Calculated properties

Compound & Symmetry & System & Theory & Remark & Result \\
\hline
NbMoN$_2$ & Pmm2 & -2.4% isotropic strain within the (001) plane & optB88-vdW & - & calculated band gap 0.00 eV \\
HfTi$_3$O$_8$ & C2/m & - & DFT-PBE & doubtful & electron effective mass 0.97 electron masses \\
BTO & Amm2 & - & DFT-PBE & doubtful: it includes the strain energy of another functional's geometry & energy relative to the P4mm structure -1.77 meV/atom \\
C14 Laves phase TiFe$_2$ & P6$_3$/mmc & - & DFT-PBE & doubtful & magnetic moment 0.78 μB per atom \\
tetragonal PTO & P4mm & - & RPBE & - & calculated band gap 1.97 eV \\
CoPtNi6 & P4/mmm & - & WC & - & magnetic moment 0.77 μB per atom \\
Mg$_7$EuRu$_4$Fe & Imm2 & - & PBE+U & - & calculated gap between filled and empty bands at the mesh's k-points, which can be wider than the band gap (0 if under 0.1 eV) 0.00 eV \\
Bi2SeTe2 & - & sheet & DFT (LDA) & - & calculated smallest direct gap 1.102 eV \\